With DFT-PBEsol, we obtain for PdRh2Co4Cr in #115 (remark: doubtful) a theoretical band gap Eg of 0.0 eV.

Calculations on NbVO5 in #129 (+1.5% uniaxial strain along [100]) with HSE06+D3(BJ) yield a theoretical band gap Eg of 2.7 eV.

With vdW-DF3-opt1, we obtain for CaBeO2 in #122 a theoretical band gap Eg of 4.9 eV.

With GW (G0W0 from r²SCAN), we obtain for CaSrTe4 in #125 a theoretical band gap Eg of 1.2 eV.

With DFT (LDA), we obtain for L12 Pt3Ga in Pm-3m (+4.5% shear strain between [110] and [001]) a theoretical band gap Eg of 0.0 eV.

Calculations on TaZr5Si4 in #83 with DFT (LDA) yield a theoretical band gap Eg of 0.0 eV.

With r²SCAN+D3(BJ), we obtain for COSe in #160 (+4.5% biaxial strain in the (10-10) plane, other dimensions held) a theoretical band gap Eg of 4.5 eV.

With PBEsol+DMFT, we obtain for WMo2S2Te4 in P3m1 a theoretical band gap Eg of 0.0 eV.

Calculations on La5Si2O12 in #12 with DFT-HSE06 yield a theoretical band gap Eg of 0.0 eV.

With optB88-vdW, we obtain for GaAgTi in #194 (+1% biaxial strain in the (0001) plane) a theoretical band gap Eg of 0.0 eV.

Calculations on Pb2MgZnS4 in Pmm2 (on the lattice of Pb2MgSnS4) with HSEsol yield a theoretical band gap Eg of 1.4 eV.

Calculations on β-ZrSi in #63 (-3% uniaxial strain along [001]) with DFT (LDA) yield a theoretical band gap Eg of 0.0 eV. In the lab, unstrained ZrSi (B27, Pnma) shows a band gap of 0 eV (metallic, no gap).

With HSE06+D3(BJ), we obtain for V2Zr2SSe7 in #156 a theoretical band gap Eg of 0.0 eV.

Calculations on Ag4Au4Si in #139 with DFT-HSE06 (remark: doubtful: it relaxed to a cell whose proportions differ from the given one's by over 8%) yield a theoretical band gap Eg of 0.0 eV.

With HSE06+D3(BJ), we obtain for Bi3AsS2Te4 in #160 (on the lattice of Bi3SbS2Te4) a theoretical band gap Eg of 0.6 eV.

With DFT-PBEsol, we obtain for MoV2CrN4 in #164 (+2% biaxial strain in the (0001) plane, other dimensions held) a theoretical band gap Eg of 0.0 eV.

Calculations on Ni2Nb5 in #139 (at 4 GPa) with DFT-HSE06 yield a theoretical band gap Eg of 0.0 eV.

With optB88-vdW, we obtain for Ga6NP4As in P3m1 (at 5 GPa) a theoretical band gap Eg of 0.0 eV.

With DFT-r2SCAN, we obtain for Al2Ba2O5 in #123 a theoretical band gap Eg of 1.5 eV.

With DFT-HSE06, we obtain for Ca2CN2H2 in #164 a theoretical band gap Eg of 4.1 eV.

With DFT-HSE06, we obtain for Cd3PbS3Se in #160 (at 2 GPa) a theoretical band gap Eg of 1.9 eV.

Calculations on NbW4Cr5 in P4/mmm with WC yield a theoretical band gap Eg of 0.0 eV.

Calculations on Li2Si3O7 in #57 (+1.6% uniaxial strain along [100]) with DD-r²SCANH yield a theoretical band gap Eg of 9.8 eV.

Calculations on Bi2Te3 in R-3m (at 3 GPa) with DFT-r2SCAN yield a theoretical band gap Eg of 0.0 eV. In experiments on Bi2Te3 (R-3m) at ambient pressure, the band gap is 0.13 eV (298 K).